Compound, System, Theory, Remark, IR intensity per cell with the field normal to the surface [km/mol]
(101) surface of α-cristobalite SiO2 with 4.9 Q³ silanols/nm², "band of the C-C stretch of CH2 bonded to two C (mixed with the rock of CH2 bonded to two C; wag of CH2 bonded to two C; the highest in wavenumber of 4 such; one mode per cell) at the reacting site after the step O-H* + Ir(EtCp)(cod) → O-Ir(cod)* + EtCpH (cod = 1,5-cyclooctadiene), in-plane cell area of 1.6 nm²", r2SCAN+rVV10, not checked against measurements; the product may have lower forms, 1.0